First-principles data

Crystal	Space group	Theory	Remark	Enthalpy of mixing ΔH_mix from the I4/mmm end members Ba₂VO₄ and Pb₂VO₄ [meV per atom]
BaPb₃V₂O₈	Amm2	DFT (r2SCAN)	doubtful: the cell and its end members may not have kept one structure	-5.062